Calculated properties

[PBEsol] CoMnAs2 (space group Pmn21), pressurized to 4 GPa: density of states within about 0.2 eV of the Fermi level = 0.812 states/eV per atom, spin polarisation near the Fermi level = -65.69 %, largest spin moment on one atom = 1.313 μB
[LAK] ZrSnSe4 (space group Cmmm): density of states within about 0.2 eV of the Fermi level = 0.114 states/eV per atom